DFT results

rocksalt magnesium oxide, vacancy-nitrogen pair (V$_{\mathrm{O}}$–N$_{\mathrm{O}}$), charge +2, spin 1/2, about C2 symmetry, nucleus: Mg with 5 O at 2.08 to 2.13 Å and 1 N at 2.22 Å, 2.22 Å from the atom with the most spin, mean of 2 alike by DFT-HSE06 (remark: the sign means little, as η is near 1) -> ²⁵Mg quadrupolar coupling constant C$_{Q}$ 1.35 MHz, asymmetry parameter η 0.94
hexagonal gallium nitride, magnesium-boron pair (Mg$_{\mathrm{Ga}}$–B$_{\mathrm{Ga}}$), charge 0, spin 1/2, about C1 symmetry, nucleus: Mg with 4 N at 2.03 to 2.13 Å, part of the defect, 3.81 Å from the atom with the most spin by DFT-HSE06 -> ²⁵Mg quadrupolar coupling constant C$_{Q}$ 4.76 MHz, asymmetry parameter η 0.47, Voronoi atomic spin population ρ 0.000 electrons